Computed values

ωB97M-V//ωB97X-D3(BJ) run on intermediate species in the vapor-phase ligand exchange of InF₃ with SnCl₄ producing InClF₂ and SnCl₃F, singlet spin state, old bonds retained alongside the new (remark: not checked against measurements) finished: ΔH(298 K) relative to separated reactants = -91.4 kJ mol⁻¹
PBEsol on r2SCAN geometries run on MoSi₂ [I4/mmm], substitutional gallium impurity at the silicon site (remark: not checked against measurements; may not be converged with the cell's size) finished: heat of solution of gallium (references: bulk Ga and bulk Si) = 0.61 eV
LAK on r2SCAN geometries run on a-GaZnO (Ga:Zn = 1:5), Zn atom (bonded to 3 O and 1 H; to 4 O without the defect; 1.88 Å from the defect) at an O vacancy holding two H (charge 0; as two H on metals; the missing O was bonded to 1 Ga and 3 Zn; nearest metals Zn at 1.6 Å, Ga at 2.0 Å, Zn at 2.2 Å, Zn at 2.3 Å and Ga at 3.3 Å) (remark: such values missed their lab check; a learned potential made the glass) finished: ⁶⁷Zn quadrupole coupling C_Q (eQV_zz/h) = 27.0 MHz
ωB97M-V/SMD//B3LYP-D4 run on the aqueous cleavage of the Ge-O bond of GeF3-OSi(OH)3 (a cluster model of a silicate of Ge) by HCl, 3 further explicit waters, etchant at 1 mol/L, its parts already together, associative path (remark: this method missed its lab check) finished: electronic energy of the entrance-channel complex relative to the separated-reactant asymptote = -46.8 kJ mol⁻¹, electronic energy change from the separated reactants to the first intermediate (adduct) = -106.0 kJ mol⁻¹, ΔE‡_elec (separated reactants → TS2, Ge–O bond formation) = -89.9 kJ mol⁻¹, electronic energy ΔE of intermediate 2 (adduct) referenced to the free reactants = -107.4 kJ mol⁻¹, electronic energy of TS3 (H transfer) relative to the separated reactants = -101.7 kJ mol⁻¹, electronic energy ΔE of the third reaction intermediate (adduct) measured from the separated reactants = -103.7 kJ mol⁻¹
HSE06 on r2SCAN geometries run on a-GaZnO (Ga:Zn = 5:1), Ga atom (bonded to 5 O; 3.47 Å from the defect) at an O vacancy with one H 2.0 Å away (charge -1; as H on metal; the missing O was bonded to 3 Ga; the metals nearest to the vacant site are Ga at 1.2 Å, Ga at 1.5 Å, Ga at 2.9 Å, Ga at 3.3 Å and Ga at 3.5 Å) (remark: such values missed their lab check; a learned potential made the glass; metals trap two of the electrons; includes a lasting rearrangement of the glass) finished: C_Q(⁷¹Ga) = 12.2 MHz
RPBE run on PtAl₂ [Fm3̄m], cubic fluorite phase, isotropic in-plane tensile strain in (110), stress-free along the normal (remark: not checked against measurements; in r2SCAN an instability sets in before the peak) finished: biaxial σ_ideal (true stress, first peak) = 4.70 GPa, nominal equibiaxial strain at the stress maximum = 4.9 %
HSE06 on r2SCAN+rVV10 geometries run on Al-doped zinc-blende ZnO (4.17% of cation sites) with 2.08% compensating cation vacancies, fully relaxed, single Zn₄₅Al₂O₄₈ SQS (remark: not checked against measurements) finished: VBM relative to wurtzite, aligned at the anions = -0.12 eV, CBM relative to wurtzite CBM (aligned at the anions) = -0.12 eV
PBEsol run on a single Mg adatom at an A step (with a square microfacet) of Ag(111) finished: E_step − E_terrace (adatom at the lower step edge) = -0.545 eV